CaLaMg₂ (space group Fm3̄m, no. 225) / GGA-PBEsol / electrical resistivity due to phonon scattering at 300 K along the least resistive direction: 39.16 uOhm cm / resistivity anisotropy ρ_max/ρ_min: 1.00 / Ziman resistivity ρe-ph at T = 77 K: 7.17 uOhm cm / phonon-limited temperature coefficient of resistivity α (300 K): 0.35 % per K / Drude scattering time τ at 300 K: 9.7 fs / DFT-PBEsol intraband plasma frequency: 3.58 eV
F₆LaLi₂Rb (space group P4/mmm, no. 123) / r²SCAN / volume: 12.1 Å³/atom
Bi₂Pb₃Se₆ (space group R3̄m, no. 166) / r²SCAN / high-frequency dielectric constant: 17.03
2H-MoS2 (space group P63/mmc) / HSE / theoretical energy band gap: 1.44 eV
HgMg₂Pd (space group Fm3̄m, no. 225) / r²SCAN / mass density: 8.32 g/cc / decomposition energy (negative if stable): 32 meV per atom / crystal binding energy relative to isolated atoms: 2.46 eV/atom / DOS at the Fermi level: 0.28 per eV per atom
AlBCs₂S₄ (space group Pmmn, no. 59) / r²SCAN+rVV10 / formation enthalpy: -1.26 eV/atom
WNSCl (space group C2) / HSE / theoretical energy band gap: 0.21 eV
AgBr₅Cl₄ (space group I4̄, no. 82) / r²SCAN+rVV10 / theoretical smallest direct gap: 1.87 eV